Compound & Space group & Method & Theoretical electronic band gap [eV] \\
\hline
Pb$_4$CdSe$_5$ & I4/mmm & BLYP & 0.5 \\
CdMgSSe & R3m & hybrid DFT (HSE06) & 2.2 \\